Calculated properties

otherwise H-covered Si(110), band of the rock of SiH2 bonded to Cl and Ge (one mode per cell) at the reacting site after the step SiH2Cl2(g) → SiH2Cl* + Cl* (at two bonded surface atoms (bare Si and bare Ge)), 1.3 nm² cell; r2SCAN+rVV10 (remark: not checked against measurements; the product may have lower forms); infrared intensity (per cell, field normal to the surface) 1.0 km/mol
(101) surface of α-cristobalite SiO2 with 4.9 Q³ silanols/nm², band of the Si-O stretch of OH bonded to Si and Zn (one mode per cell) at the reacting site after the step Zn-O-H* + Hf(NMe2)4 → Zn-O-Hf(NMe2)3* + HNMe2 (earlier: ZnMe2 binds at O-H and loses Me as CH4, then H2O replaces the grafted group's Me with OH, releasing CH4), cell area 1.6 nm²; DFT (PBEsol) (remark: not checked against measurements; the product may have lower forms); infrared intensity (per cell, field normal to the surface) 67 km/mol
NH2/NH-terminated β-Si3N4(0001) (6.0 NH2 nm⁻², 6.0 NH nm⁻²), band of the C-C stretch of CH bonded to two C and Ru (the lower in wavenumber of 2 such; one mode per cell) at the reacting site after the step N-H* + RuCp2 → N-Ru(C5H5)* + CpH, cell area 1.5 nm²; r2SCAN+rVV10 (remark: not checked against measurements; the product may have lower forms); infrared intensity (per cell, field normal to the surface) 9.6 km/mol
a-InGaZnO4 surface at a coverage of 6.9 OH/nm², band of the bend of OH bonded to two Zn (mixed with the bend of OH bonded to Ga and In; the lower in wavenumber of 2 such; one mode per cell) at the reacting site after the step O-SiH3* + H2O → O-SiH2(OH)* + H2 (earlier: SiH3(NiPr2) binds at O-H and loses NiPr2 as HNiPr2), cell area 1.2 nm²; rev-vdW-DF2 (remark: not checked against measurements; one small patch, and a learned potential made the glass; the product may have lower forms); infrared intensity (per cell, field normal to the surface) 7.6 km/mol
hydroxylated (0001) surface of α-Al2O3 at a bridging OH coverage of 15.3 nm⁻², band of the O-H stretch of weakly hydrogen-bonded OH bonded to two Al (the higher in wavenumber of 2 such; one mode per cell) at the reacting site before the step O-SiMe3* + Al2Me6 → O-Al2Me5* + SiMe4 (earlier: SiMe3(NMe2) binds at O-H and loses NMe2 as HNMe2), cell area 1.4 nm²; r2SCAN+rVV10 (remark: not checked against measurements); infrared intensity (per cell, field normal to the surface) 58 km/mol